Relaxed structures from a DFT study of these cases:
- interstitial N in CuAl (C2/m)
- N at a vacancy of Cu near Cu on Al's site in CuAl (C2/m)
- interstitial N next to a vacancy of Al in CuAl (C2/m)
- interstitial N next to a vacancy of Cu in CuAl (C2/m)
- off-center N on Cu's site in CuAl (C2/m)

They can include metastable forms and reference structures, such as a clean host or a free molecule. Learned potentials proposed many of the starting structures, and made any amorphous part.

A periodic cell (Al120Cu119N), relaxed in r2SCAN:
240
Lattice="-8.0556 -12.1939 -5.623 -8.0556 12.1939 -5.623 15.8991 0 -5.6252" pbc="T T T"
Cu -2.414 0 -15.596
Al -0.159 0 -14.28
Al 3.808 -4.069 -14.06
Al -2.169 -2.034 -14.062
Al -2.169 2.034 -14.062
Al 3.808 4.069 -14.06
Al 1.795 -2.037 -13.848
Al -4.191 0 -13.846
Al 1.795 2.037 -13.848
Cu 5.696 -8.128 -12.598
Cu -0.29 -6.097 -12.591
Cu 5.697 -4.062 -12.602
Cu -0.292 -2.034 -12.597
Cu -6.281 0 -12.582
Cu 5.687 0 -12.617
Cu -0.292 2.034 -12.597
Cu 5.697 4.062 -12.602
Cu -0.29 6.097 -12.591
Cu 5.696 8.128 -12.598
Cu 4.052 -6.095 -12.535
Cu -1.935 -4.064 -12.527
Cu -7.93 -2.033 -12.532
Cu 4.047 -2.033 -12.537
Cu -1.939 0 -12.534
Cu -7.93 2.033 -12.532
Cu 4.047 2.033 -12.537
Cu -1.935 4.064 -12.527
Cu 4.052 6.095 -12.535
Al 6.371 -10.171 -11.296
Al 0.407 -8.117 -11.251
Al 6.393 -6.091 -11.274
Al 0.406 -4.062 -11.27
Cu -10.128 -2.031 -11.25
Al -5.583 -2.034 -11.27
Cu 1.857 -2.032 -11.251
Al 6.412 -2.025 -11.291
Al -11.581 0 -11.279
Al 0.404 0 -11.272
Cu -10.128 2.031 -11.25
Al -5.583 2.034 -11.27
Cu 1.857 2.032 -11.251
Al 6.412 2.025 -11.291
Al 0.406 4.062 -11.27
Al 6.393 6.091 -11.274
Al 0.407 8.117 -11.251
Al 6.371 10.171 -11.296
Al 3.312 -8.129 -11.227
Al -2.682 -6.094 -11.219
Cu 1.86 -6.091 -11.246
Cu -4.13 -4.064 -11.242
Al 3.315 -4.062 -11.221
Al -2.677 -2.032 -11.22
Al -8.676 0 -11.227
Cu -4.129 0 -11.249
Al 3.304 0 -11.227
Al -2.677 2.032 -11.22
Cu -4.13 4.064 -11.242
Al 3.315 4.062 -11.221
Al -2.682 6.094 -11.219
Cu 1.86 6.091 -11.246
Al 3.312 8.129 -11.227
Cu 5.649 -8.13 -9.968
Cu -0.34 -6.091 -9.957
Cu -6.33 -4.065 -9.967
Cu 5.664 -4.051 -9.964
Cu -12.329 -2.037 -9.971
Cu -0.336 -2.032 -9.961
Cu -6.322 0 -9.951
Cu 5.651 0 -9.997
Cu -12.329 2.037 -9.971
Cu -0.336 2.032 -9.961
Cu -6.33 4.065 -9.967
Cu 5.664 4.051 -9.964
Cu -0.34 6.091 -9.957
Cu 5.649 8.13 -9.968
Cu 4.005 -10.155 -9.89
Cu -1.985 -8.13 -9.898
Cu 4.008 -6.095 -9.901
Cu -1.988 -4.064 -9.89
Cu -7.978 -2.033 -9.904
Cu 4.015 -2.029 -9.9
Cu -13.973 0 -9.901
Cu -1.982 0 -9.896
Cu -7.978 2.033 -9.904
Cu 4.015 2.029 -9.9
Cu -1.988 4.064 -9.89
Cu 4.008 6.095 -9.901
Cu -1.985 8.13 -9.898
Cu 4.005 10.155 -9.89
Al 7.924 0 -8.771
Al -4.078 -8.125 -8.65
Al -10.067 -6.095 -8.653
Al 1.918 -6.096 -8.65
Al -10.074 -2.037 -8.661
Al 1.924 -2.027 -8.654
Al -4.071 0 -8.651
Al -10.074 2.037 -8.661
Al 1.924 2.027 -8.654
Al -10.067 6.095 -8.653
Al 1.918 6.096 -8.65
Al -4.078 8.125 -8.65
Al 1.916 -10.156 -8.639
Al 7.901 -8.117 -8.65
Al -4.081 -4.058 -8.646
Al 7.906 -4.019 -8.638
Al 7.906 4.019 -8.638
Al -4.081 4.058 -8.646
Al 7.901 8.117 -8.65
Al 1.916 10.156 -8.639
N 9.752 0 -8.469
Al -0.109 -8.124 -8.427
Al -6.1 -6.096 -8.431
Al 5.892 -6.092 -8.439
Al -0.103 -4.062 -8.433
Al -6.093 -2.041 -8.437
Al 5.91 -2.025 -8.441
Al -12.09 0 -8.444
Al -0.095 0 -8.437
Al -6.093 2.041 -8.437
Al 5.91 2.025 -8.441
Al -0.103 4.062 -8.433
Al -6.1 6.096 -8.431
Al 5.892 6.092 -8.439
Al -0.109 8.124 -8.427
Al -2.132 -10.166 -8.217
Al -8.113 -8.127 -8.224
Al 3.874 -8.123 -8.215
Al -2.124 -6.091 -8.215
Al 9.85 -6.054 -8.224
Al -8.108 -4.057 -8.216
Al 3.871 -4.064 -8.221
Al -2.123 -2.027 -8.218
Al -8.13 0 -8.246
Al 3.894 0 -8.216
Al -2.123 2.027 -8.218
Al -8.108 4.057 -8.216
Al 3.871 4.064 -8.221
Al -2.124 6.091 -8.215
Al 9.85 6.054 -8.224
Al -8.113 8.127 -8.224
Al 3.874 8.123 -8.215
Al -2.132 10.166 -8.217
Al 9.844 -1.902 -8.149
Al 9.844 1.902 -8.149
Cu -4.224 -10.162 -6.976
Cu 1.78 -8.129 -6.973
Cu -4.216 -6.096 -6.972
Cu 1.781 -4.065 -6.975
Cu -4.22 -2.016 -6.953
Cu 1.79 0 -6.977
Cu 13.655 0 -7.026
Cu -4.22 2.016 -6.953
Cu 1.781 4.065 -6.975
Cu -4.216 6.096 -6.972
Cu 1.78 8.129 -6.973
Cu -4.224 10.162 -6.976
Cu -5.864 -8.128 -6.907
Cu 0.133 -6.099 -6.91
Cu -5.861 -4.057 -6.9
Cu 6.107 -4.077 -6.906
Cu 7.729 -2.074 -6.917
Cu 0.143 -2.032 -6.911
Cu 12.097 -2.031 -6.929
Cu -5.869 0 -6.941
Cu 6.173 0 -6.924
Cu 0.143 2.032 -6.911
Cu 12.097 2.031 -6.929
Cu 7.729 2.074 -6.917
Cu -5.861 4.057 -6.9
Cu 6.107 4.077 -6.906
Cu 0.133 6.099 -6.91
Cu -5.864 8.128 -6.907
Al -3.52 -8.131 -5.652
Al -3.499 -4.075 -5.66
Cu -8.057 0 -5.687
Al 8.474 0 -5.658
Al -3.499 4.075 -5.66
Al -3.52 8.131 -5.652
Al -6.616 -10.16 -5.598
Cu -8.061 -8.128 -5.625
Al -0.617 -8.13 -5.599
Al -6.605 -6.083 -5.597
Cu -2.063 -6.102 -5.622
Al 2.471 -6.097 -5.647
Cu -8.048 -4.056 -5.63
Al -0.6 -4.07 -5.602
Cu 3.922 -4.067 -5.621
Al -6.56 -1.968 -5.58
Cu -2.047 -2.04 -5.644
Al 2.476 -2.031 -5.646
Al 5.373 -2.031 -5.606
Cu 9.909 -2.044 -5.593
Al -3.535 0 -5.601
Al -0.622 0 -5.607
Cu 3.929 0 -5.627
Al 11.366 0 -5.595
Cu 15.879 0 -5.637
Al -6.56 1.968 -5.58
Cu -2.047 2.04 -5.644
Al 2.476 2.031 -5.646
Al 5.373 2.031 -5.606
Cu 9.909 2.044 -5.593
Cu -8.048 4.056 -5.63
Al -0.6 4.07 -5.602
Cu 3.922 4.067 -5.621
Al -6.605 6.083 -5.597
Cu -2.063 6.102 -5.622
Al 2.471 6.097 -5.647
Cu -8.061 8.128 -5.625
Al -0.617 8.13 -5.599
Al -6.616 10.16 -5.598
Cu -5.915 -8.115 -4.276
Cu -4.267 -6.094 -4.344
Cu 0.082 -6.101 -4.275
Cu 1.732 -4.066 -4.34
Cu -5.919 -4.003 -4.268
Cu -4.219 -2.089 -4.348
Cu 0.077 -2.034 -4.277
Cu 7.716 -2.033 -4.316
Cu 1.714 0 -4.337
Cu 6.064 0 -4.272
Cu 0.077 2.034 -4.277
Cu 7.716 2.033 -4.316
Cu -4.219 2.089 -4.348
Cu -5.919 4.003 -4.268
Cu 1.732 4.066 -4.34
Cu -4.267 6.094 -4.344
Cu 0.082 6.101 -4.275
Cu -5.915 8.115 -4.276
Al -2.027 -2.031 -3.043
Al -4.247 0 -2.967
Al 3.967 0 -3.029
Al -2.027 2.031 -3.043
Al -4.021 -4.065 -2.818
Al 1.949 -2.031 -2.812
Al 7.958 0 -2.816
Al 1.949 2.031 -2.812
Al -4.021 4.065 -2.818
Al -0.099 0 -2.6
Cu 2.178 0 -1.286

A periodic cell (Al120Cu119N), relaxed in r2SCAN:
240
Lattice="-8.0556 -12.1939 -5.623 -8.0556 12.1939 -5.623 15.8991 0 -5.6252" pbc="T T T"
Cu -2.429 -0.025 -15.634
Al -0.163 -0.002 -14.284
Al -2.151 -2.035 -14.056
Al -2.176 2.012 -14.074
Al 1.8 -2.034 -13.845
Al -4.182 -0.018 -13.836
Al 1.798 2.032 -13.845
Cu 5.705 -8.119 -12.594
Cu -0.286 -6.103 -12.596
Cu 5.703 -4.063 -12.595
Cu -0.285 -2.034 -12.592
Cu -6.279 0.001 -12.597
Cu 5.695 0.001 -12.602
Cu -0.295 2.027 -12.606
Cu 5.699 4.062 -12.596
Cu -0.288 6.092 -12.598
Cu 5.69 8.125 -12.601
Cu 4.055 -6.097 -12.527
Cu -1.921 -4.069 -12.512
Cu -7.927 -2.031 -12.534
Cu 4.052 -2.031 -12.531
Cu -1.928 -0.004 -12.516
Cu -7.924 2.033 -12.538
Cu 4.05 2.034 -12.532
Cu -1.939 4.058 -12.538
Cu 4.054 6.103 -12.533
Al 6.412 -10.151 -11.277
Al 0.414 -8.14 -11.273
Al 6.403 -6.091 -11.266
Al 0.411 -4.067 -11.268
Al -5.583 -2.032 -11.269
Al 6.39 -2.028 -11.271
Al -11.57 0 -11.27
Al 0.406 0.001 -11.268
Al -5.584 2.032 -11.275
Al 6.39 2.034 -11.271
Al 0.401 4.06 -11.275
Al 6.393 6.098 -11.274
Al 0.413 8.123 -11.291
Al 6.308 10.173 -11.34
Al 3.304 -8.146 -11.227
Al -2.684 -6.096 -11.223
Cu 1.858 -6.1 -11.248
Cu -4.131 -4.066 -11.24
Al 3.308 -4.066 -11.226
Cu 7.852 -4.05 -11.227
Cu -10.123 -2.033 -11.25
Al -2.679 -2.033 -11.215
Cu 1.856 -2.031 -11.247
Cu -16.102 0.001 -11.244
Al -8.67 0.001 -11.222
Cu -4.132 0 -11.239
Al 3.308 0.003 -11.226
Cu -10.121 2.035 -11.248
Al -2.683 2.03 -11.229
Cu 1.854 2.034 -11.246
Cu -4.132 4.065 -11.249
Al 3.312 4.067 -11.221
Al -2.684 6.092 -11.22
Cu 1.864 6.094 -11.24
Cu 7.836 8.14 -11.248
Al 3.369 8.158 -11.244
Cu 5.65 -8.132 -9.967
Cu -0.34 -6.099 -9.967
Cu -6.333 -4.067 -9.966
Cu 5.644 -4.066 -9.962
Cu -12.321 -2.033 -9.967
Cu -0.338 -2.032 -9.961
Cu -6.328 0.002 -9.963
Cu 5.647 -0.001 -9.962
Cu -12.317 2.032 -9.962
Cu -0.345 2.031 -9.961
Cu -6.327 4.063 -9.965
Cu 5.65 4.065 -9.959
Cu -0.339 6.097 -9.97
Cu 5.644 8.142 -9.98
Cu 4 -10.181 -9.914
Cu -1.989 -8.127 -9.898
Cu 3.998 -6.108 -9.902
Cu -1.984 -4.067 -9.892
Cu -7.979 -2.034 -9.9
Cu 3.993 -2.034 -9.899
Cu -13.965 0 -9.896
Cu -1.985 0.002 -9.892
Cu -7.978 2.035 -9.901
Cu 4.001 2.032 -9.897
Cu -1.99 4.06 -9.896
Cu 4.004 6.096 -9.895
Cu -1.99 8.13 -9.902
Cu 4.002 10.135 -9.818
Al 1.916 -10.173 -8.66
Al -4.078 -8.123 -8.651
Al 7.903 -8.13 -8.654
Al 1.91 -6.101 -8.651
Al -4.077 -4.068 -8.652
Al -10.068 -2.032 -8.653
Al 7.893 0.013 -8.673
Al -10.067 2.032 -8.652
Al -4.077 4.069 -8.651
Al 7.903 4.067 -8.65
Al 1.914 6.104 -8.654
Al 7.899 8.126 -8.654
Al -10.06 -6.093 -8.645
Al 7.892 -4.075 -8.63
Al 1.908 -2.032 -8.647
Al -4.07 0.001 -8.649
Al 1.906 2.033 -8.648
Al -10.06 6.086 -8.648
Al -4.081 8.128 -8.65
Al 1.91 10.168 -8.641
Al -0.105 -8.128 -8.437
Al -6.095 -6.098 -8.435
Al 5.876 -6.103 -8.434
Al -12.08 -4.062 -8.434
Al -0.106 -4.065 -8.432
Al -6.089 -2.036 -8.448
Al 5.866 -2.036 -8.44
Al -12.083 0.001 -8.437
Al -0.11 -0.001 -8.428
Al -6.092 2.04 -8.443
Al 5.883 2.032 -8.434
Al -12.082 4.066 -8.433
Al -0.106 4.065 -8.437
Al -6.097 6.099 -8.431
Al 5.886 6.103 -8.436
Al -0.106 8.129 -8.44
Al 9.792 -1.999 -8.273
Al 11.811 -0.149 -8.322
Al -2.127 -10.157 -8.221
Al -8.105 -8.124 -8.22
Al 3.867 -8.135 -8.225
Al -2.12 -6.098 -8.219
Al 9.861 -6.091 -8.217
Al -8.106 -4.058 -8.212
Al 3.856 -4.074 -8.223
Al -2.121 -2.035 -8.223
Al -8.117 -0.001 -8.232
Al 3.856 0.005 -8.224
Al -2.126 2.035 -8.207
Al 9.851 2.05 -8.221
Al -8.11 4.061 -8.219
Al 3.864 4.069 -8.219
Al -2.12 6.102 -8.22
Al 9.858 6.099 -8.22
Al -8.123 8.139 -8.222
Al 3.883 8.123 -8.2
Al -2.129 10.162 -8.221
N 10.818 -1.092 -7.055
Cu -4.21 -10.158 -6.971
Cu 1.779 -8.133 -6.978
Cu -4.212 -6.098 -6.976
Cu 1.772 -4.067 -6.97
Cu -4.212 -2.032 -6.976
Cu 7.708 -2.049 -6.955
Cu 1.772 0.002 -6.972
Cu 13.82 0.06 -7.007
Cu -4.219 2.03 -6.962
Cu 7.772 2.02 -6.977
Cu 1.773 4.062 -6.972
Cu -4.211 6.096 -6.973
Cu 1.777 8.132 -6.976
Cu -4.217 10.161 -6.972
Cu -5.856 -8.126 -6.908
Cu 0.129 -6.098 -6.906
Cu -5.856 -4.064 -6.902
Cu 6.093 -4.077 -6.91
Cu 0.132 -2.032 -6.902
Cu -5.866 0.008 -6.938
Cu 6.103 -0.002 -6.915
Cu 0.118 2.03 -6.898
Cu 12.122 2.024 -6.929
Cu -5.858 4.071 -6.908
Cu 6.119 4.067 -6.908
Cu 0.129 6.097 -6.912
Cu -5.866 8.131 -6.904
Al -3.511 -4.073 -5.672
Al 2.473 2.035 -5.652
Al 2.472 6.098 -5.651
Al -6.595 -10.156 -5.597
Cu -8.046 -8.121 -5.622
Al -3.522 -8.125 -5.643
Al -0.612 -8.129 -5.602
Al -6.591 -6.09 -5.59
Cu -2.064 -6.1 -5.623
Al 2.466 -6.1 -5.647
Al -0.611 -4.062 -5.59
Cu 3.913 -4.07 -5.621
Cu 9.902 -2.08 -5.556
Al -6.597 -2.02 -5.628
Cu -2.059 -2.034 -5.633
Al 2.463 -2.034 -5.642
Al 5.358 -2.034 -5.601
Al 11.431 -0.07 -5.644
Cu -8.06 0.008 -5.645
Al -3.534 -0.007 -5.639
Al -0.617 -0.006 -5.582
Cu 3.915 0.001 -5.624
Al 8.41 0.002 -5.631
Al -6.6 2.045 -5.612
Cu -2.079 2.019 -5.595
Al 5.381 2.03 -5.6
Cu 9.918 2.001 -5.619
Cu -8.055 4.069 -5.623
Al -3.53 4.055 -5.635
Al -0.621 4.063 -5.596
Cu 3.925 4.066 -5.627
Al -6.606 6.101 -5.593
Cu -2.069 6.093 -5.621
Al -3.52 8.128 -5.65
Al -0.617 8.128 -5.606
Al -6.617 10.163 -5.595
Cu -4.256 -2.048 -4.385
Cu -5.904 -8.124 -4.271
Cu -4.255 -6.085 -4.329
Cu 0.083 -6.099 -4.275
Cu 1.724 -4.065 -4.335
Cu 7.702 -2.032 -4.344
Cu -5.893 0.019 -4.342
Cu 1.73 0.002 -4.346
Cu 6.056 0.003 -4.27
Cu -4.258 2.004 -4.286
Cu 0.09 2.037 -4.28
Cu 7.71 2.041 -4.333
Cu -5.906 4.067 -4.272
Cu 1.732 4.069 -4.344
Cu -4.26 6.098 -4.337
Cu 0.081 6.101 -4.277
Cu -5.908 8.131 -4.272
Cu -5.905 -4.047 -4.244
Cu 0.051 -2.034 -4.248
Al 3.975 -0.001 -3.027
Al -1.992 2.035 -3.014
Al -2.069 -2.015 -2.946
Al -3.992 -4.033 -2.825
Al 1.953 -2.031 -2.811
Al 7.943 0 -2.811
Al 1.97 2.036 -2.815
Al -4.019 4.066 -2.81
Al -0.027 0.001 -2.604
Cu 2.208 0.002 -1.276

A periodic cell (Al119Cu120N), relaxed in r2SCAN:
240
Lattice="-8.0556 -12.1939 -5.623 -8.0556 12.1939 -5.623 15.8991 0 -5.6252" pbc="T T T"
Cu -2.421 0.022 -15.598
Al -0.155 0.008 -14.297
Al -2.101 -2.036 -14.175
Al -2.173 2.034 -14.068
Al 3.812 4.063 -14.054
Al 3.823 -4.063 -14.05
Al -4.183 -0.028 -13.858
Al 1.802 -2.032 -13.841
Al 1.801 2.031 -13.845
Cu 5.703 -8.137 -12.593
Cu -0.293 -6.098 -12.596
Cu -1.942 -4.06 -12.56
Cu 5.707 -4.063 -12.595
Cu -0.297 -2.034 -12.601
Cu -6.278 0 -12.607
Cu -1.937 -0.007 -12.557
Cu 5.703 0.012 -12.598
Cu -0.295 2.027 -12.602
Cu 5.706 4.12 -12.601
Cu -0.293 6.094 -12.594
Cu 4.063 -6.1 -12.523
Cu -7.928 -2.034 -12.533
Cu 4.063 -2.028 -12.521
Cu -7.928 2.028 -12.536
Cu 4.056 2.033 -12.528
Cu -1.946 4.062 -12.534
Cu 4.004 6.039 -12.525
Al 6.385 -10.171 -11.284
Al 0.4 -8.128 -11.274
Al 6.407 -6.095 -11.272
Cu -4.134 -4.063 -11.255
Al 0.403 -4.065 -11.271
Al -5.586 -2.033 -11.28
Al -2.674 -2.032 -11.26
Cu 1.857 -2.035 -11.25
Al 6.407 -2.032 -11.272
Al -11.58 -0.003 -11.274
Cu -4.131 -0.005 -11.265
Al 0.398 -0.003 -11.281
Al -5.584 2.028 -11.276
Cu 1.849 2.024 -11.251
Al 6.393 2.042 -11.274
Al 0.385 4.058 -11.269
Al 6.348 6.152 -11.299
Al 0.406 8.127 -11.262
Al 3.316 8.127 -11.261
Cu 7.837 -12.167 -11.245
Al 3.304 -8.125 -11.223
Al -2.682 -6.095 -11.231
Cu 1.858 -6.095 -11.247
Al 3.311 -4.064 -11.216
Cu -10.123 -2.034 -11.243
Al -8.672 -0.003 -11.226
Al 3.305 -0.003 -11.22
Cu -10.125 2.027 -11.248
Al -2.678 2.026 -11.23
Al 3.283 4.05 -11.213
Cu -4.135 4.061 -11.249
Cu 7.838 4.067 -11.241
Al -2.69 6.097 -11.223
Cu 1.83 6.087 -11.228
Cu 7.847 8.085 -11.17
Cu 6.403 10.141 -11.17
Cu 5.651 -8.125 -9.966
Cu -0.339 -6.097 -9.963
Cu -6.325 -4.064 -9.965
Cu 5.664 -4.063 -9.963
Cu -12.328 -2.034 -9.972
Cu -0.34 -2.032 -9.969
Cu -6.329 -0.004 -9.971
Cu 5.65 -0.002 -9.966
Cu -12.314 2.03 -9.958
Cu -0.346 2.026 -9.964
Cu -6.319 4.051 -9.963
Cu 5.649 4.067 -9.97
Cu -0.358 6.095 -9.959
Cu 5.637 8.113 -9.976
Cu 3.996 -10.152 -9.901
Cu -1.992 -8.127 -9.9
Cu 4.008 -6.095 -9.896
Cu -1.986 -4.061 -9.918
Cu -7.974 -2.032 -9.897
Cu 4.007 -2.033 -9.894
Cu -13.959 -0.013 -9.902
Cu -1.991 -0.005 -9.905
Cu -7.975 2.03 -9.904
Cu 4.001 2.029 -9.9
Cu -1.994 4.06 -9.897
Cu 4 6.101 -9.92
Cu -2.006 8.128 -9.891
Cu 4.002 10.149 -9.93
Al 1.911 -10.17 -8.655
Al -4.085 -8.136 -8.655
Al 1.917 -6.091 -8.654
Al -4.074 -4.064 -8.65
Al -10.064 -2.029 -8.65
Al 1.914 -2.038 -8.654
Al -4.083 0.003 -8.661
Al 1.909 2.036 -8.655
Al 7.896 4.07 -8.656
Al 1.91 6.105 -8.653
Al -10.053 6.243 -8.713
Al 1.91 10.155 -8.661
Al 7.901 -8.129 -8.648
Al -10.058 -6.098 -8.645
Al 7.94 -4.063 -8.647
Al 7.9 -0.001 -8.646
Al -10.059 2.071 -8.646
Al -4.083 4.063 -8.649
Al -4.109 8.13 -8.648
Al 7.915 8.119 -8.649
Al -0.103 -8.133 -8.445
Al -6.095 -6.097 -8.433
Al 5.891 -6.093 -8.436
Al -0.117 -4.063 -8.431
Al -6.094 -2.032 -8.434
Al 5.892 -2.034 -8.435
Al -12.079 0 -8.436
Al -0.106 0.001 -8.445
Al 11.879 -0.011 -8.421
Al -6.102 2.034 -8.431
Al 5.885 2.03 -8.44
Al -0.109 4.065 -8.439
Al -6.123 6.106 -8.423
Al 5.879 6.095 -8.446
Al -0.118 8.128 -8.433
Al 12.093 -4.054 -8.271
Al -2.131 -10.163 -8.22
Al -8.114 -8.14 -8.221
Al 3.862 -8.131 -8.222
Al -2.128 -6.1 -8.231
Al 9.869 -6.094 -8.203
Al -8.104 -4.063 -8.215
Al 3.874 -4.063 -8.217
Al -2.127 -2.027 -8.232
Al 9.879 -2.039 -8.195
Al -8.11 0.008 -8.221
Al 3.864 0 -8.219
Al -2.129 2.029 -8.221
Al 9.854 2.03 -8.216
Al -8.12 4.108 -8.232
Al 3.865 4.071 -8.227
Al -2.136 6.1 -8.217
Al 9.863 6.092 -8.215
Al 3.873 8.145 -8.235
Al -2.138 10.157 -8.214
Al -8.132 8.132 -8.074
Cu -4.219 -10.163 -6.969
Cu 1.771 -8.128 -6.971
Cu -4.215 -6.101 -6.979
Cu 1.777 -4.064 -6.974
Cu -4.213 -2.027 -6.98
Cu 7.765 -2.031 -6.971
Cu 13.755 -0.063 -6.95
Cu 1.769 -0.003 -6.97
Cu -4.218 2.03 -6.97
Cu 7.759 2.036 -6.974
Cu 1.774 4.062 -6.979
Cu -4.226 6.096 -6.969
Cu 1.777 8.129 -6.983
Cu -4.23 10.157 -6.966
Cu -5.86 -8.126 -6.904
Cu 0.126 -6.096 -6.928
Cu -5.851 -4.064 -6.896
Cu 6.127 -4.065 -6.908
Cu 0.124 -2.032 -6.922
Cu 12.067 -1.979 -6.872
Cu -5.858 -0.004 -6.902
Cu 6.11 0.001 -6.905
Cu 0.126 2.034 -6.911
Cu 12.106 2.032 -6.906
Cu -5.874 4.073 -6.907
Cu 6.114 4.066 -6.909
Cu 0.125 6.096 -6.91
Cu -5.864 8.136 -6.859
Al 2.468 6.098 -5.654
Al -6.597 -10.165 -5.592
Cu -8.049 -8.13 -5.619
Al -3.523 -8.128 -5.642
Al -0.618 -8.14 -5.618
Al -6.58 -6.086 -5.574
Cu -2.066 -6.106 -5.648
Al 2.467 -6.095 -5.638
Cu -8.034 -4.064 -5.611
Al -3.522 -4.064 -5.645
Al -0.631 -4.064 -5.584
Cu 3.91 -4.066 -5.617
Al -6.579 -2.043 -5.572
Cu -2.067 -2.023 -5.635
Al 2.465 -2.034 -5.633
Al 5.362 -2.034 -5.6
Cu 9.881 -2.023 -5.602
Cu -8.048 -0.001 -5.618
Al -3.524 -0.003 -5.638
Al -0.622 0.01 -5.613
Cu 3.917 0.001 -5.623
Al 8.442 0.005 -5.645
Al 11.349 0.012 -5.584
Al -6.601 2.033 -5.593
Cu -2.072 2.036 -5.621
Al 2.465 2.033 -5.647
Al 5.371 2.033 -5.6
Cu 9.902 2.038 -5.626
Al -3.526 4.064 -5.65
Al -0.616 4.064 -5.6
Cu 3.918 4.065 -5.629
Al -6.612 6.097 -5.575
Cu -2.066 6.095 -5.621
Al -3.514 8.127 -5.643
Al -0.615 8.128 -5.599
Al -6.737 10.15 -5.58
Cu -5.905 -8.128 -4.272
Cu -4.249 -6.093 -4.311
Cu 0.112 -6.136 -4.324
Cu 1.666 -4.065 -4.318
Cu -4.249 -2.036 -4.313
Cu 0.108 -1.992 -4.321
Cu 7.693 -2.033 -4.337
Cu -5.902 -0.004 -4.263
Cu 1.729 0.012 -4.332
Cu 6.058 0.001 -4.27
Cu -4.262 2.031 -4.331
Cu 0.077 2.03 -4.275
Cu 7.707 2.036 -4.338
Cu -5.906 4.064 -4.268
Cu 1.725 4.066 -4.342
Cu -4.249 6.091 -4.329
Cu 0.083 6.095 -4.274
Cu -5.887 8.131 -4.259
Cu -5.811 -4.064 -4.218
Al -1.986 -2.144 -3.031
Al 3.968 -0.002 -3.022
Al -2.003 1.982 -3.011
Al 1.927 -2.043 -2.795
Al 7.946 -0.004 -2.816
Al 1.949 2.024 -2.801
Al -4.017 4.058 -2.811
N -1.905 -4.05 -2.743
Al -0.072 -0.057 -2.584
Cu 2.184 -0.021 -1.273
